{"formula": "bare Ru(0001) surface", "case": "reaction Hf(NMe2)4 → C8H23HfN4* + H* (by C-H scission; Hf(NMe2)4 = tetrakis(dimethylamido)hafnium) at a full inhibitor layer of benzenethiol (bound by PhSH → C6H5* + S* + ½ H2; 1.9 per nm²), 1.57 nm² supercell", "xc": "r²SCAN+rVV10", "remark": "the inhibitors move aside, over an unknown barrier", "partial charge of the reacting Ru atom at the transition state from Bader analysis [e]": 0.06, "partial charge of the reacting C atom at the transition state from Bader analysis [e]": 0.50, "partial charge of the reacting H atom at the transition state from Bader analysis [e]": -0.16}
{"formula": "Cu2O(100) with 5.6 bridging OH per nm² (a model of copper's native oxide), carrying the product of O-H* + RuO4 → O-RuO3(OH)*", "case": "reaction RuO3(OH)* + H2 → RuHO2(OH)2*, 1.43 nm² supercell", "xc": "r²SCAN+rVV10", "remark": "the precursor's own reaction is doubtful", "partial charge of the reacting Ru atom at the transition state from Bader analysis [e]": 2.00, "partial charge of the reacting O atom at the transition state from Bader analysis [e]": -0.98}
{"formula": "model Ru native oxide: disordered RuO2 overlayer on Ru(0001), 3.8 OH per nm²", "case": "reaction Hf(NMe2)4 → C8H23HfN4* + H* (by C-H scission; Hf(NMe2)4 = tetrakis(dimethylamido)hafnium) at a full inhibitor layer of aniline (bound by aniline + OH* → C6H6N* + H2O; 3.8 per nm²), less one molecule per cell,, 1.57 nm² supercell", "xc": "r²SCAN+rVV10", "remark": "its electronic state is in doubt; one patch of a glass that a learned potential made", "partial charge of the reacting Ru atom at the transition state from Bader analysis [e]": 1.54, "partial charge of the reacting O atom at the transition state from Bader analysis [e]": -0.89, "partial charge of the reacting C atom at the transition state from Bader analysis [e]": 0.37, "partial charge of the reacting H atom at the transition state from Bader analysis [e]": 0.34}